Calculated properties

Compound & Case & Functional & Remark & Core-level Zn 2p binding-energy shift (relative to its element's mean in the defect-free film) [eV] \\
\hline
amorphous InGaZnO4 of low density (5.53 g/cm³) & Zn atom (with a share of the trapped electrons; neighbours O at 1.92, 1.97 and 2.01 Å; nearest metal In at 2.70 Å; 4.62 Å from the defect) at interstitial H (charge -1; as a hydroxyl; nearest metals In at 2.5 Å, In at 2.7 Å, Ga at 2.9 Å, In at 3.0 Å and Ga at 3.0 Å) & r2SCAN ΔSCF & not checked against measurements; a learned potential made the glass; it may ionize in a larger cell; metals trap two of the electrons, and in HSE06 such forms are almost never as stable as charge +1; without the cell's charged background, about 0.2 eV higher per unit of positive charge & -0.39 \\